Simulation summary

- Cu (111), bare, reaction [C4H9O3P]H* + HfI4 → [C4H9O3P]HfI3* + HI at a full inhibitor layer of butylphosphonic acid (bound by BuPO3H2 → PC4H10O3* + ½ H2; 5.4 per nm²), A = 1.48 nm², P = 10 Pa: transition-state theory on r2SCAN+rVV10 (remark: not checked against measurements; from a constrained structure, not a true saddle; with estimated vibrations) lg(A/s⁻¹) for the forward reaction of the adsorbed reactant, T = 250 °C 12.7, log10 of the first-order rate constant for reaction of the adsorbed species, in s⁻¹, at 250 °C -23.4
- Ru (0001), bare, reaction [C6H4FN]H* + Ru(EtCp)2 → [C6H4FN]Ru(EtCp)* + EtCpH (Ru(EtCp)2 = bis(ethylcyclopentadienyl)ruthenium) at a full inhibitor layer of FC6H4NH2 (bound by FC6H4NH2 → C6H5NF* + ½ H2; 2.5 per nm²), less one molecule per cell,, A = 1.57 nm², P = 10 Pa: transition-state theory on r2SCAN+rVV10 (remark: not checked against measurements; with estimated vibrations) lg(A/s⁻¹) for the forward reaction of the adsorbed reactant, T = 250 °C 12.8, log10 of the first-order rate constant for reaction of the adsorbed species, in s⁻¹, at 250 °C -12.6
- W (110), bare, reaction Hf(MeCp)2Me2 → Hf(MeCp)Me2* + MeCp* (Hf(MeCp)2Me2 = dimethylbis(methylcyclopentadienyl)hafnium) at a full inhibitor layer of aniline (bound by aniline → C6H6N* + ½ H2; 2.7 per nm²), A = 1.48 nm², P = 10 Pa: transition-state theory on r2SCAN+rVV10 (remark: not checked against measurements; from a constrained structure, not a true saddle; the inhibitors move aside, over an unknown barrier; with estimated vibrations) lg(A/s⁻¹) for the forward reaction of the adsorbed reactant, T = 250 °C 11.3, log10 of the first-order rate constant for reaction of the adsorbed species, in s⁻¹, at 250 °C -42.3
- a-SiO2 slab with 4.1 surface OH per nm², reaction O-[C10H23Si]* + HfCl4 → O-HfCl3* + [C10H23Si]Cl at a full inhibitor layer of (dimethylamino)dimethyl(octyl)silane (bound by SiMe2(nOct)(NMe2) + H* → SiC10H23* + C2H7N; 2.8 per nm²), less one molecule per cell,, A = 1.45 nm², P = 10 Pa: transition-state theory on r2SCAN+rVV10 (remark: not checked against measurements; an unconfirmed saddle; one patch of a glass that a learned potential made; the reference layer relaxed to a lower form; the slab has a lower form; with estimated vibrations) lg(A/s⁻¹) for the forward reaction of the adsorbed reactant, T = 250 °C 13.1, log10 of the first-order rate constant for reaction of the adsorbed species, in s⁻¹, at 250 °C -7.8
- hydroxylated (-111) surface of monoclinic HfO2 with terminal and bridging OH coverages of 2.3 and 2.3 nm⁻², respectively, reaction MoCl5 → MoCl4* + Cl* at a full inhibitor layer of aniline (bound by aniline + OH* → C6H6N* + H2O; 4.6 per nm²), A = 1.31 nm², P = 10 Pa: transition-state theory on r2SCAN+rVV10 (remark: not checked against measurements; from a constrained structure, not a true saddle; with estimated vibrations) lg(A/s⁻¹) for the forward reaction of the adsorbed reactant, T = 400 °C 12.0, log10 of the first-order rate constant for reaction of the adsorbed species, in s⁻¹, at 400 °C -32.9
- bare TiN(100), reaction [C2H6N]* + RuCpEt(CO)2 → [C2H6N]Ru(C5H5)Et(CO)* + CO (RuCpEt(CO)2 = dicarbonyl(cyclopentadienyl)(ethyl)ruthenium) at a full inhibitor layer of bis(dimethylamino)dimethylsilane (bound by SiMe2(NMe2)2 → SiC4H12N* + C2H6N*; 1.1 per nm²), less one molecule per cell,, 1.78 nm² cell, gas at 10 Pa: transition-state theory on r2SCAN+rVV10 (remark: not checked against measurements; an unconfirmed saddle; with estimated vibrations) lg(A/s⁻¹) for the forward reaction of the adsorbed reactant, T = 250 °C 13.1, log10 of the first-order rate constant for reaction of the adsorbed species, in s⁻¹, at 250 °C -10.6